Ca2PdAuAs2 (P-6m2, #187) by r2SCAN → Ca 3d PDOS at EF (states/eV/Ca atom) 0.099, Pd 4d PDOS at EF (states/eV/Pd atom) 0.28, Au 5d PDOS at EF (states/eV/Au atom) 0.067, As 4s PDOS at EF (states/eV/As atom) 0.016, As 4p PDOS at EF (states/eV/As atom) 0.30
YNi4Ga (P-6m2, #187) by r2SCAN → Y 4d PDOS at EF (states/eV/Y atom) 0.36, Ni 3d PDOS at EF (states/eV/Ni atom) 0.66, Ga 4s PDOS at EF (states/eV/Ga atom) 0.035, Ga 4p PDOS at EF (states/eV/Ga atom) 0.37
V6Zn (R-3, #148) by r2SCAN → V 3d PDOS at EF (states/eV/V atom) 1.03, Zn 3d PDOS at EF (states/eV/Zn atom) 0.025
PrRhC2 (Amm2, #38) by r2SCAN → Pr 5d PDOS at EF (states/eV/Pr atom) 0.21, Rh 4d PDOS at EF (states/eV/Rh atom) 0.25, C 2p PDOS at EF (states/eV/C atom) 0.089
BaCuGa2Si (Imm2) by r2SCAN → Ba 5d PDOS at EF (states/eV/Ba atom) 0.32, Cu 3d PDOS at EF (states/eV/Cu atom) 0.11, Ga 4s PDOS at EF (states/eV/Ga atom) 0.031, Ga 4p PDOS at EF (states/eV/Ga atom) 0.27, Si 3p PDOS at EF (states/eV/Si atom) 0.26
Sr2NiRuO6 (Fm-3m, #225) by r²SCAN+U → Sr 4d PDOS at EF (states/eV/Sr atom) 0.067, Ni 3d PDOS at EF (states/eV/Ni atom) 0.067, Ru 4d PDOS at EF (states/eV/Ru atom) 1.54, O 2p PDOS at EF (states/eV/O atom) 0.39
VRuIrGa (F-43m, #216) by r2SCAN → V 3d PDOS at EF (states/eV/V atom) 2.00, Ru 4d PDOS at EF (states/eV/Ru atom) 0.29, Ir 5d PDOS at EF (states/eV/Ir atom) 0.31, Ga 4s PDOS at EF (states/eV/Ga atom) 0.044, Ga 4p PDOS at EF (states/eV/Ga atom) 0.028
Ni6IrZn2 (C2/m, #12) by r2SCAN → Ni 3d PDOS at EF (states/eV/Ni atom) 1.02, Ir 5d PDOS at EF (states/eV/Ir atom) 1.03, Zn 3d PDOS at EF (states/eV/Zn atom) 0.012